crystal & case & theory & remark & result \\
\hline
Cl/Ge(110) & neutral In atom on Ge's site, 1.36 nm² surface cell & HSE06-D3(BJ)//r²SCAN+rVV10 & r2SCAN+rVV10 missed its lab check; includes the strain of a crowded layer & segregation energy from the sixth atomic layer to the second atomic layer (negative if favourable) -0.02 eV; segregation energy from the sixth atomic layer to the third atomic layer (negative if favourable) -0.05 eV; segregation energy from the sixth atomic layer to the fourth atomic layer (negative if favourable) -0.06 eV; segregation energy from the sixth atomic layer to the top atomic layer, with that site's Cl gone to the gas as ½ Cl2 (negative if favourable) 0.76 eV \\
H-terminated GaN(000-1) & neutral B atom on Ga's site, θ(H) = 3/4, in-plane cell area 1.05 nm² & HSE06-D3(BJ)//r²SCAN+rVV10 & r2SCAN+rVV10 missed its lab check & segregation energy from the sixth atomic layer to the second atomic layer (negative if favourable) -0.95 eV; segregation energy from the sixth atomic layer to the fourth atomic layer (negative if favourable) -0.09 eV \\